compound, case, functional, remark, result
Sc substituting for one Mo atom at a depth of 4.6 Å in Si-terminated hexagonal MoSi2(10-11), -, rev-vdW-DF2, this method missed its lab check on pure metals, "substitution energy (Sc taken from solid Sc, Mo returned to solid Mo) 0.37 eV"
amorphous indium-gallium oxide (1:5 In:Ga), "O atom (of a hydroxyl; neighbours Ga at 1.88 Å (which has 5 O), Ga at 1.88 Å (4 O); H at 0.971 Å; 0.97 Å from the defect) at interstitial H (charge +1; as a hydroxyl; nearest metals Ga at 2.4 Å, Ga at 2.5 Å, Ga at 2.7 Å, Ga at 2.7 Å and In at 3.5 Å)", r2SCAN with half a core hole, such values missed their lab check; a learned potential made the glass; includes a lasting rearrangement of the glass, shift of the onset of the O K-edge absorption (relative to the same atom without the defect) 3.29 eV; shift of the centroid of the O K-edge absorption (relative to the same atom without the defect) 1.66 eV
Zr(NEtMe)4 adsorbed on bare Pd(111), "non-dissociative adsorption, θ = 0.61 nm⁻²", vdW-DF2, -, shortest bond from adsorbate Zr to surface Pd 2.96 Å
wurtzite AlN, "H in an interstitial position, charge state +1", PBEsol (partly with r2SCAN force constants) + T-matrix, "not checked against measurements; the defect's scattering is probably a little low; a charged defect's resonance can depend on the cell's size; rough, as an atom is too loosely held to be harmonic", "lowest resonant phonon-scattering frequency (sharp or broad, from the scattering phase shifts) 1.7 THz"